As$_4$SeS$_3$Br$_4$ (space group Cm, No. 8) by TASK => hole conductivity effective mass (directional harmonic mean) 1.600 m_e
In2Al2PSb3 (space group Pmm2) by DFT-LDA => hole conductivity effective mass (directional harmonic mean) 0.107 m_e
Ba$_4$Sr$_2$Te$_5$S (space group Cm, No. 8) by DFT (PBEsol) => hole conductivity effective mass (directional harmonic mean) 0.395 m_e, Hill-averaged shear modulus G$_H$ 19.82 GPa, E$_{Hill}$ 49.97 GPa, frequency of the highest optical mode at Γ in the computed cell 169.8 cm⁻¹, Ba$_2$SrS$_3$–Ba$_2$SrTe$_3$ mixing energy (P$\bar{3}$m1 endmembers as reference) 23.32 meV per atom, Poisson's ratio (Hill) 0.260
Cd2Mg3ZnTe6 (space group P1) by PBEsol+D3 => hole conductivity effective mass (directional harmonic mean) 0.290 m_e, CdZn$_2$Te$_3$–CdMg$_2$Te$_3$ mixing energy (Cc endmembers as reference) 4.300 meV per atom
Sb$_2$SnSe$_5$ (space group P1, No. 1) by rVV10 (remark: doubtful) => hole conductivity effective mass (directional harmonic mean) 1.069 m_e
Ba$_2$CaTa$_2$O$_8$ (space group R$\bar{3}$m, No. 166) by r2SCAN+D3(BJ) (remark: doubtful) => hole conductivity effective mass (directional harmonic mean) 2.708 m_e
K$_3$TlBr$_4$ (space group Pm$\bar{3}$m, No. 221) by DFT-LDA => hole conductivity effective mass (directional harmonic mean) 0.284 m_e, KBr–TlBr mixing energy (Fm$\bar{3}$m endmembers as reference) -5.481 meV per atom
MgCdZn$_2$Se$_4$ (space group P$\bar{4}$2m, No. 111) by DFT (PBEsol) => hole conductivity effective mass (directional harmonic mean) 0.281 m_e, Hill-averaged shear modulus G$_H$ 20.36 GPa, E$_{Hill}$ 54.54 GPa, second-order elastic constant C$_{11}$ 71.30 GPa, second-order elastic constant C$_{12}$ 47.89 GPa
Ga$_2$Al$_3$N$_5$ (space group R3m, No. 160) by r2SCAN+D3(BJ)-ATM => hole conductivity effective mass (directional harmonic mean) 0.591 m_e
CaPbSSe (space group R3m) by DFT (PBEsol) => hole conductivity effective mass (directional harmonic mean) 0.292 m_e, Hill-averaged shear modulus G$_H$ 32.06 GPa, E$_{Hill}$ 80.80 GPa, second-order elastic constant C$_{11}$ 93.90 GPa, second-order elastic constant C$_{12}$ 29.93 GPa
TlSeS (space group P2$_1$/c, No. 14) by r2SCAN+D3(BJ) => hole conductivity effective mass (directional harmonic mean) 0.468 m_e
BeMgSn2Sb4 (space group I-42m) by TASK (remark: doubtful: the gap is so narrow that the bands may be inverted) => hole conductivity effective mass (directional harmonic mean) 0.109 m_e
Be2AsN3 (space group Cmc21) by DFT (r2SCAN) => hole conductivity effective mass (directional harmonic mean) 0.665 m_e, Hill-averaged shear modulus G$_H$ 162.8 GPa, E$_{Hill}$ 385.1 GPa, Poisson's ratio (Hill) 0.183, polycrystalline longitudinal elastic wave velocity v$_l$ 9.843 km/s
NaLiSrSiO$_4$ (space group I$\bar{4}$, No. 82) by HISS => hole conductivity effective mass (directional harmonic mean) 5.872 m_e, Hill-averaged shear modulus G$_H$ 49.89 GPa, E$_{Hill}$ 127.1 GPa, frequency of the highest optical mode at Γ in the computed cell 907.0 cm⁻¹, Li$_2$SrSiO$_4$–Na$_2$SrSiO$_4$ mixing energy (I$\bar{4}$2m endmembers as reference) -13.44 meV per atom, Poisson's ratio (Hill) 0.274
Y$_2$SnSe$_4$ (space group C2/m, No. 12) by DFT (PBEsol) => hole conductivity effective mass (directional harmonic mean) 0.645 m_e, Hill-averaged shear modulus G$_H$ 20.81 GPa, E$_{Hill}$ 53.94 GPa, Poisson's ratio (Hill) 0.296, polycrystalline longitudinal elastic wave velocity v$_l$ 3.768 km/s
AgAlGeSe$_4$ (space group I$\bar{4}$, No. 82) by DFT (PBEsol) => hole conductivity effective mass (directional harmonic mean) 0.295 m_e, Hill-averaged shear modulus G$_H$ 19.42 GPa, E$_{Hill}$ 49.47 GPa, second-order elastic constant C$_{11}$ 51.97 GPa, second-order elastic constant C$_{12}$ 23.81 GPa, second-order elastic constant C$_{13}$ 31.10 GPa